With RPBE//r2SCAN+rVV10, we obtain for the reaction Ru(tmm)(CO)3 → Ru(CO)3* + tmm* (Ru(tmm)(CO)3 = tricarbonyl(trimethylenemethane)ruthenium) on NiAl (110), bare (A = 0.92 nm² per cell) (remark: r2SCAN+rVV10 missed its lab check on barriers; a higher saddle may lie on the way; the saddle covers only part of the step; the saddle may be that of another motion) an energy of the transition state with respect to the separated reactants of 1.07 eV.
With HSE06-D3(BJ)//r2SCAN+rVV10, we obtain for the reaction HfCl4 → HfCl3* + Cl* at a full inhibitor layer of benzotriazole (bound by benzotriazole + OH* → C6H4N3* + H2O; 4.2 per nm²), less one molecule per cell, on amorphous HfO2 with 6.7 OH/nm² (A = 1.19 nm² per cell) (remark: not checked against measurements; from a constrained structure, not a true saddle; one patch of a glass that a learned potential made; the top may be a constrained point on the way into the layer) an energy of the transition state with respect to the separated reactants of -0.41 eV and a change in transition-state energy due to the inhibitor (inhibited − uninhibited, most favorable site on each) of 1.95 eV.
Calculations on the reaction MoCl5 → MoCl4* + Cl* at a full inhibitor layer of 1,2-ethanedithiol (bound by ethanedithiol + OH* → C2H5S2* + H2O; 2.7 per nm²) on amorphous Al2O3 with 7.2 OH/nm² (A = 1.11 nm² per cell) with r2SCAN+rVV10 (remark: not checked against measurements; from a constrained structure, not a true saddle; one patch of a glass that a learned potential made; the slab has a lower form) yield an energy of the transition state with respect to the separated reactants of -0.11 eV, an activation barrier from the adsorbed state of 1.23 eV and a change in transition-state energy due to the inhibitor (inhibited − uninhibited, most favorable site on each) of 1.65 eV.
With r2SCAN+rVV10, we obtain for the reaction Y(MeCp)3 → C18H20Y* + H* (by C-H scission; Y(MeCp)3 = tris(methylcyclopentadienyl)yttrium) at a full inhibitor layer of aniline (bound by aniline → C6H6N* + ½ H2; 2.7 per nm²) on clean (110) facet of W (A = 1.48 nm² per cell) (remark: not checked against measurements; the inhibitors move aside, over an unknown barrier) an energy of the transition state with respect to the separated reactants of 0.15 eV, an activation barrier from the adsorbed state of 1.24 eV, a change in transition-state energy due to the inhibitor (inhibited − uninhibited, most favorable site on each) of 3.93 eV and an adsorbed-product state energy with respect to the isolated reactants of -0.63 eV.
Calculations on the reaction NiCp2 → Ni(C5H5)* + C5H5* (NiCp2 = bis(cyclopentadienyl)nickel) at a full inhibitor layer of butanethiol (bound by BuSH → C4H9S* + ½ H2; 5.6 per nm²), less one molecule per cell, on TiN (100), bare (A = 1.78 nm² per cell) with rev-vdW-DF2//r2SCAN+rVV10 (remark: not checked against measurements; from a constrained structure, not a true saddle; the inhibitors move aside, over an unknown barrier; the reference layer relaxed to a lower form) yield an energy of the transition state with respect to the separated reactants of 3.91 eV, an activation barrier from the adsorbed state of 4.32 eV and a change in transition-state energy due to the inhibitor (inhibited − uninhibited, most favorable site on each) of 5.42 eV.
With rev-vdW-DF2//r2SCAN+rVV10, we obtain for the reaction Al(iBu)3 → C12H26Al* + H* (by C-H scission; Al(iBu)3 = triisobutylaluminium) at a full inhibitor layer of butanethiol (bound by BuSH → C4H9S* + ½ H2; 5.7 per nm²), less one molecule per cell, on clean (0001) facet of Ru (A = 1.57 nm² per cell) (remark: not checked against measurements; an unconfirmed saddle) an energy of the transition state with respect to the separated reactants of 0.28 eV, an activation barrier from the adsorbed state of 0.98 eV and a change in transition-state energy due to the inhibitor (inhibited − uninhibited, most favorable site on each) of 2.47 eV.
With optB88-vdW//r2SCAN+rVV10, we obtain for the reaction Ru(tmm)(CO)3 → Ru(tmm)(CO)2* + CO* (Ru(tmm)(CO)3 = tricarbonyl(trimethylenemethane)ruthenium) at a full inhibitor layer of aniline (bound by aniline → C6H6N* + ½ H2; 3.7 per nm²) on clean (110) facet of Cu (A = 1.08 nm² per cell) (remark: not checked against measurements; from a constrained structure, not a true saddle) an energy of the transition state with respect to the separated reactants of 0.56 eV, an activation barrier from the adsorbed state of 1.32 eV and a change in transition-state energy due to the inhibitor (inhibited − uninhibited, most favorable site on each) of 1.79 eV.
Calculations on the reaction HfCl4 → HfCl3* + Cl* at a full inhibitor layer of (dimethylamino)trimethylsilane (bound by SiMe3(NMe2) + H* → SiC3H9* + C2H7N; 2.8 per nm²) on (0001) surface of wurtzite CoO bearing 5.7 bridging OH groups per square nanometre, representing cobalt native oxide (A = 1.40 nm² per cell) with r2SCAN+rVV10 (remark: not checked against measurements) yield an energy of the transition state with respect to the separated reactants of 1.08 eV, an activation barrier from the adsorbed state of 1.42 eV and a change in transition-state energy due to the inhibitor (inhibited − uninhibited, most favorable site on each) of 3.84 eV.
Calculations on the reaction O-[C3H9Si]* + Si(OH)(OtBu)3 → O-Si(OtBu)3* + [C3H9Si]OH (Si(OH)(OtBu)3 = tris(tert-butoxy)(hydroxy)silane) at a full inhibitor layer of (dimethylamino)trimethylsilane (bound by SiMe3(NMe2) + H* → SiC3H9* + C2H7N; 0.7 per nm²) on methylated a-SiO2 slab modeling SiOCH, bearing 2.8 Si-CH3 groups and 1.4 OH groups per nm² (A = 1.45 nm² per cell) with r2SCAN+rVV10 (remark: not checked against measurements; a higher saddle may lie on the way; from a constrained structure, not a true saddle; one patch of a glass that a learned potential made; the slab may have a lower form) yield an energy of the transition state with respect to the separated reactants of 2.42 eV and an activation barrier from the adsorbed state of 3.35 eV.
Calculations on the reaction [C4H9S]* + MoCl5 → Cl* + [C4H9S]MoCl4* at a full inhibitor layer of butanethiol (bound by BuSH → C4H9S* + ½ H2; 5.0 per nm²), less one molecule per cell, on Mo(110) with a (2×1) overlayer of 0.5 ML O in threefold hollow sites (A = 1.82 nm² per cell) with optB88-vdW//r2SCAN+rVV10 (remark: not checked against measurements; the reference layer relaxed to a lower form; the top may be a constrained point on the way into the layer) yield an energy of the transition state with respect to the separated reactants of -1.26 eV.
With r2SCAN+rVV10, we obtain for the reaction [C4H9O3P]H* + MoO2Cl2 → [C4H9O3P]MoOCl2(OH)* at a full inhibitor layer of butylphosphonic acid (bound by BuPO3H2 → PC4H10O3* + ½ H2; 5.4 per nm²), less one molecule per cell, on clean (0001) facet of Co (A = 1.47 nm² per cell) (remark: not checked against measurements; the top may be a constrained point on the way into the layer) an energy of the transition state with respect to the separated reactants of -0.08 eV.
Calculations on the reaction O-H* + MoCl5 → O-MoCl4* + HCl at a full inhibitor layer of trimethoxy(propyl)silane (bound by Si(nPr)(OMe)3 + H* → SiC5H13O2* + CH4O; 2.3 per nm²), less one molecule per cell, on hydroxylated (-111) surface of monoclinic ZrO2, with 4.5 bridging OH groups per nm² (A = 1.33 nm² per cell) with r2SCAN+rVV10 (remark: not checked against measurements; other bonds change too) yield an energy of the transition state with respect to the separated reactants of -2.52 eV, a change in transition-state energy due to the inhibitor (inhibited − uninhibited, most favorable site on each) of -0.43 eV, an adsorbed-product state energy with respect to the isolated reactants of -2.78 eV and a reaction energy from the separated reactants to the separated products of -2.65 eV.
Calculations on the reaction Mo(NtBu)2(NMe2)2 → Mo(NtBu)2(NMe2)* + NMe2* (Mo(NtBu)2(NMe2)2 = bis(tert-butylimido)bis(dimethylamido)molybdenum) on non-crystalline RuO2 skin on Ru(0001) carrying 3.8 OH groups per nm² (native oxide of ruthenium, modelled) (A = 1.57 nm² per cell) with rev-vdW-DF2//r2SCAN+rVV10 (remark: r2SCAN+rVV10 missed its lab check on barriers; its electronic state is in doubt; one patch of a glass that a learned potential made) yield an energy of the transition state with respect to the separated reactants of -0.84 eV.